Calculated properties

C6H10Br2HgN2S4 [P-1] by r2SCAN+rVV10 -> E above hull 176 meV atom⁻¹, atomization energy per atom 3.97 eV atom⁻¹, density ρ 2.90 g/cm3, E_form (SOC) -0.158 eV atom⁻¹
NaZn2GaSe4 [I-42m] by r2SCAN+rVV10 -> mean Na Bader volume 9.6 Å³, mean Zn Bader volume 15.3 Å³, mean Ga Bader volume 14.4 Å³, mean Se Bader volume 34.9 Å³
Pr3NS3 [Pnma] by r²SCAN -> compression modulus 57 GPa
La2Rh2Sb [Immm] by r²SCAN -> CIELAB lightness 75, colour parameter a* -1, CIE b* 2, chroma (C*ab) 2
La3Zn3Si2 [Cmcm] by r²SCAN -> mean La Bader volume 24.8 Å³, mean Zn Bader volume 22.1 Å³, mean Si Bader volume 25.8 Å³
USbSe [P4/nmm] by r2SCAN+rVV10 -> density of states at the Fermi level 0.57 per eV per atom
PdCr3S6 [R-3] by r²SCAN -> mean Pd Bader volume 14.8 Å³, mean Cr Bader volume 9.4 Å³, mean S Bader volume 22.2 Å³
LaAuInGa [F-43m] by r²SCAN -> compression modulus 72 GPa
Zr2Pd9Ge [P4/mmm] by r²SCAN -> Zr 4d orbital occupancy per atom 2.8, Zr 4d-band center vs. EF (occupied states) -3.52 eV, Pd 4d orbital occupancy per atom 9.3, Pd 4d-band center vs. EF (occupied states) -3.43 eV, Ge 4s orbital occupancy per atom 1.5, Ge 4s-band center vs. EF (occupied states) -8.88 eV
LaPt10Bi [Pmmm] by r²SCAN -> width of the hyperbolic frequency range 0.00 eV, mean imaginary dielectric constant ε₂ due to interband transitions at wavelengths of 800 to 2500 nm 53
ScRuGa [P-62m] by r²SCAN -> absorptive part of the interband relative permittivity at 3 eV 20, absorptive part of the interband relative permittivity at 5 eV 8.0
Ag6AlSn [P4/mmm] by r²SCAN -> mean Ag Bader volume 18.2 Å³, mean Al Bader volume 12.2 Å³, mean Sn Bader volume 20.4 Å³
Tl3UTe4 [P2/c] by r2SCAN+rVV10 -> computed electronic band gap 0.28 eV
LiNpMo2O8 [C2] by r²SCAN -> formation enthalpy -2.53 eV atom⁻¹
Au2MnSn [P4/mmm] by r²SCAN -> smallest gold–gold separation d_min 2.78 Å, minimum gold–manganese bond distance d_min 2.84 Å, minimum gold–tin bond distance d_min 3.00 Å
Ti9Ta4Al11 [Cmmm] by r²SCAN -> net spin moment 0.09 Bohr magnetons per atom